Mo$_{3}$KTe$_{3}$ (P6$_{3}$/m) by r2SCAN+rVV10 → shear modulus 23 GPa, Young's modulus 56 GPa
L21 SnNbCo$_{2}$ by r²SCAN → shear modulus 85 GPa, Young's modulus 222 GPa
VTbB$_{4}$ (Cmmm) by PBE → shear modulus 191.3 GPa, Young's modulus 440 GPa
CuCsBr$_{3}$ (Pm$\bar{3}$m) by r²SCAN → shear modulus 17 GPa, Young's modulus 44 GPa